When a Ga atom (bonded to 4 O; 3.34 Å from the defect) at interstitial H (charge -1; as H on metal; nearest metals Zn at 1.6 Å, In at 1.8 Å, Zn at 3.0 Å, Ga at 3.2 Å and In at 3.3 Å) in a-InGaZnO4 obtained at a quenching rate of 270 K ps⁻¹ is calculated with LAK on r2SCAN geometries (remark: such values missed their lab check; a learned potential made the glass; usually not the lowest form at this charge; includes a lasting rearrangement of the glass), the ⁷¹Ga quadrupole coupling constant (C_Q) is 26.4 MHz.